formula & symmetry & system & method & result \\
\hline
ordered Sn0.5Ge0.25Si0.25 & P-6m2, hexagonal & - & r2SCAN meta-GGA & lowest optical phonon at the zone centre (negative if imaginary) 38.49 cm⁻¹ \\
Ga3AlP2As2 & R3m, rhombohedral & +3% biaxial strain in (11-20), no Poisson relaxation & GGA-PBEsol & lowest optical phonon at the zone centre (negative if imaginary) 55.38 cm⁻¹ \\
Cd2Zn2S3Te & R3m, rhombohedral & - & r2SCAN meta-GGA & lowest optical phonon at the zone centre (negative if imaginary) 22.85 cm⁻¹ \\
KIrSe2 & R-3m, rhombohedral & - & GGA-PBEsol & lowest optical phonon at the zone centre (negative if imaginary) 101.1 cm⁻¹ \\
TeCl3 & Cm, monoclinic & 6 GPa & r2SCAN+D3(BJ) & lowest optical phonon at the zone centre (negative if imaginary) 65.13 cm⁻¹ \\
LaZrBiO6 & P312, trigonal & - & r2SCAN meta-GGA & lowest optical phonon at the zone centre (negative if imaginary) 79.57 cm⁻¹; mean electronic relative permittivity 4.440; long-wavelength refractive index (mean over directions) 2.107; birefringence (extraordinary less ordinary index) -0.239 \\
In2GaP2Sb & I-4m2 & at 2 GPa & GGA-PBEsol & lowest optical phonon at the zone centre (negative if imaginary) 34.10 cm⁻¹; mean lattice thermal conductivity at 300 K 8.730 W/(m K); lattice thermal conductivity across the c axis at 300 K 10.58 W/(m K); mean lattice thermal conductivity at 300 K with a single isotope of each element 8.808 W/(m K) \\
chalcopyrite LiInTe2 & I-42d & +0.8% biaxial strain in the (110) plane & r2SCAN meta-GGA & lowest optical phonon at the zone centre (negative if imaginary) 46.17 cm⁻¹; mean electronic relative permittivity 6.385; long-wavelength refractive index (mean over directions) 2.527 \\